First-principles data

rVV10 run on monoclinic In4Ga4Se7Te in Pm, Pb substitutional on In (site 1 of 4), with 12.5% lead (remark: doubtful) finished: net spin moment of the cell = 0.183 μB, largest spin moment on one atom = 0.029 μB